When ZrMo₂Se₈ (No. 12) is calculated with rVV10, the heat of formation is -0.34 eV/atom.

We ran LDA on CsPbO₆I (No. 149) and found that its mean electronic dielectric constant ε_∞ is 3.368 and its direction-averaged n(0) is 1.835.

We ran r2SCAN on LaPdSi (No. 187) (+1.2% [1-100] uniaxial strain) and found that its unit-cell parameter a is 4.272 Å, its lattice constant c is 4.329 Å, its density is 6.696 g/cm³, its avg. NN distance r_NN is 2.720 Å, its smallest first-neighbour distance of lanthanum is 3.259 Å and its largest La–ligand distance in the first coordination shell is 3.302 Å.

We ran LDA on Zn₂Cu₃Ge (No. 166) (fixed Mg₂Cu₃Ge cell) and found that its electronic DOS in a window of about ±0.2 eV centered on the Fermi energy is 0.284 states/eV per atom.

When HfSnO₄ (No. 119) (+0.8% biaxial strain parallel to (110)) is calculated with PBEsol, the total energy per atom referenced to zero strain is 0.876 meV/atom and the mean biaxial stress (tension positive) is 1.411 GPa.

We ran LDA on HfNb3Ru2 (P4/mmm) and found that its electronic DOS in a window of about ±0.4 eV centered on the Fermi energy is 1.059 states/eV per atom.

As measured, Cu2O (Pn-3m) has a band gap of 2.2 eV (0 K). We ran RS-DDH on copper(I) oxide (Cu₂O) (No. 224) and found that its theoretical VBM–CBM gap is 1.58 eV.

When Na2MnO2 (P-3m1) is calculated with RPA@r2SCAN (remark: doubtful: it includes the strain energy of another functional's geometry), the heat of formation is -1.55 eV/atom.

We ran PET-OMat-S (machine-learned potential) on Ca4PdZn (P4/mmm) and found that its average volume per atom is 29.5 Å3/atom.

When WMo5Pt2 (P-4m2) is calculated with HSE06 (remark: doubtful: it includes the strain energy of another functional's geometry), the heat of formation is -0.05 eV/atom.

We ran PET-OMat-S (machine-learned potential) on Ta₂NbC₃ (No. 129) and found that its average volume per atom is 11.3 Å3/atom.

When Pb₃HgSeTe₃ (No. 38) is calculated with GFN1-xTB (tight binding) (remark: doubtful: it relaxed to a cell whose proportions differ from the given one's by over 8%), the lowest q = 0 optical phonon frequency ν_opt (minus sign if imaginary) is 28.06 1/cm.